{"formula": "Hf2InTe4", "sg": "P2/m", "case": "Ta substituting for Hf (site 1 of 2), 1 in 8", "xc": "vdW-DF-C09", "remark": "doubtful: it includes the strain energy of another functional's geometry", "substitution energy [eV]": 1.92}
{"formula": "tetragonal CsLi2Br3", "sg": "P-4m2, tetragonal", "case": "point defect Te_{Br} (4-fold site), 1 in 24", "xc": "r²SCAN+rVV10", "substitution energy [eV]": 3.44}
{"formula": "tetragonal Ta3B2", "sg": "P4/mbm, tetragonal", "case": "point defect O_{B}, 1 in 12", "xc": "r2SCAN", "substitution energy [eV]": 0.02}
{"formula": "PtTe", "sg": "R-3m", "case": "Nb substituting for Pt, 1 in 14", "xc": "r²SCAN+rVV10", "substitution energy [eV]": 0.22}
{"formula": "orthorhombic Rb2Co2NiS4", "sg": "Fmmm, orthorhombic", "case": "point defect Fe_{Ni}, 1 in 4", "xc": "HSE06", "substitution energy [eV]": 0.49}
{"formula": "tetragonal ZrTiZnGa", "sg": "I-4m2, tetragonal", "case": "point defect Nb_{Zr}, 1 in 8", "xc": "MACE-MPA-0 (machine-learned potential)", "substitution energy [eV]": 0.31}
{"formula": "tetragonal TaMoN", "sg": "P4/nmm, tetragonal", "case": "vanadium substituting for Ta, 1 in 8", "xc": "r2SCAN", "substitution energy [eV]": 0.43}
{"formula": "monoclinic Ga7As5Sb2", "sg": "Cm, monoclinic", "case": "point defect S_{Sb} (site 1 of 2), 1 in 6", "xc": "PBEsol", "remark": "doubtful", "substitution energy [eV]": -0.55}
{"formula": "orthorhombic Sr2Cu3O5", "sg": "Cmmm, orthorhombic", "case": "point defect Li_{Cu} (site 1 of 2), 1 in 12", "xc": "PET-MAD-S 1.6 (machine-learned potential)", "substitution energy [eV]": -2.10}
{"formula": "tetragonal Ag2CuSbSe4", "sg": "I-42m, tetragonal", "case": "point defect Li_{Ag}, 1 in 8", "xc": "BEEF-vdW", "substitution energy [eV]": -1.83}
{"formula": "monoclinic Sc4AsSbBi2", "sg": "P2/m, monoclinic", "case": "point defect S_{Sb}, 1 in 4", "xc": "BEEF-vdW", "remark": "doubtful: it includes the strain energy of another functional's geometry", "substitution energy [eV]": -1.82}
{"formula": "monoclinic wolframite ScNbO4", "case": "point defect Ag_{Sc}, 1 in 4", "xc": "LDA", "remark": "doubtful: it includes the strain energy of another functional's geometry", "substitution energy [eV]": 10.50}